Simulation summary

crystal  symmetry  case  functional  remark  result
a-Na2Si2O5  -  one Ar atom, at one cell's bottleneck, in a ring of 3 Na, 3 Si and 6 O atoms, centred 1.04 Å from the nearest atom of the undisturbed glass, closest contact Ar to Na 2.58 Å  r2SCAN+rVV10  a learned potential made the glass; bonds of the glass change  site-to-site jump distance across the barrier 6.2 Å; maximum displacement of any glass atom between the initial and final states of the hop 1.4 Å; migration energy Em for that individual jump from its shallower side, computed with coarser settings 0.68 eV; activation energy for that single hop out of the deeper well (coarser computational settings) 1.68 eV
CH3NCCH2 adsorbed on Al/Cu-terminated η2-CuAl(001) (axes b < c < a)  -  -  optB88-vdW//rev-vdW-DF2  the same calculation in rev-vdW-DF2 missed its lab check on binding energies  adsorption Gibbs free energy ΔG_ads(T, p) at T = 200 °C and p = 10 Pa, harmonic approximation -1.42 eV; adsorption Gibbs free energy ΔG_ads(T, p) at T = 300 °C and p = 10 Pa, harmonic approximation -1.12 eV; adsorption Gibbs free energy ΔG_ads(T, p) at T = 400 °C and p = 10 Pa, harmonic approximation -0.82 eV
amorphous mixed oxide of indium, gallium and zinc in the atomic proportions 1:3:6  -  metal with a share of the trapped electrons at an O vacancy holding one H (charge -1; with two electrons trapped on metals)  LAK ΔSCF on r2SCAN geometries  not checked against measurements; a learned potential made the glass; without the cell's charged background, about 0.2 eV higher per unit of positive charge; most sites may ionize in a larger cell; some sites include a lasting rearrangement of the glass; most sites are probably less stable than at charge +1  site-averaged Zn 2p CLS (21 Zn sites, site BE minus mean Zn BE in the defect-free film) -0.17 eV; lowest Zn 2p chemical shift from the mean zinc binding energy in the defect-free film (21 sites where the atom is zinc) -0.84 eV; Zn 2p core-level shift (CLS) from the mean Zn 2p BE of the defect-free film, maximum across the 21 sites that are Zn 0.32 eV
single H2 molecule + free-standing monolayer 1H-MoTe2 with one V_Te in the top plane  -  -  HSE06-D3(BJ) on r2SCAN+rVV10 geometries  r2SCAN+rVV10 missed its lab check on the few such cases measured; one such state, which may not be the lowest  E(dissociated, chemisorbed) − E(free gas + sheet) -1.08 eV
initially bare Pd(111), after adsorbing 11.4 Cl per nm²  -  reaction HCl(g) → Cl(surface) + 1/2 H2(g), 0.79 nm² cell  RPBE//r2SCAN+rVV10  r2SCAN+rVV10 missed its lab check; a rebuilt layer, which a real surface needn't reach; its electronic state is in doubt; r2SCAN+rVV10's magnetism here may be an artefact  mean ΔE_rxn from zero up to this coverage 0.10 eV
interstitial O near the interface of amorphous HfO2 on amorphous In3GaZn2O8  -  0.8 Å into the amorphous HfO2 from interface 2, bonded to 3 Hf + 1 Zn at charge 0, bonded to 3 Hf + 1 Zn at charge -2  r²SCAN  one site in one model; shallow levels aren't counted  energetically favored charge state with the Fermi level at the top of the valence band of amorphous In3GaZn2O8 0.00 e; equilibrium charge state at EF = EC in a-In3GaZn2O8 -2 e
W  Im-3m  randomly placed Mg atoms on W sites, 12.0 per 100 lattice sites  GGA-PBEsol  -  typical Mg–Mg nearest-neighbor distance 2.92 Å; typical distance d(Mg–W) to the closest W atom 2.75 Å; typical W–W nearest-neighbor distance 2.67 Å
MgZnSe2  P-4m2  substitutional Cr impurity at the Mg site, an ordered alloy  r2SCAN+rVV10  -  number of singly occupied orbitals in the +2 charge state 2; number of singly occupied orbitals in the +1 charge state 3; number of singly occupied orbitals in the 0 charge state 4; number of singly occupied orbitals in the -1 charge state 5; μ_Cr in the PAW sphere at defect charge state q = +2 2.33 μB; μ_Cr in the PAW sphere at defect charge state q = +1 2.91 μB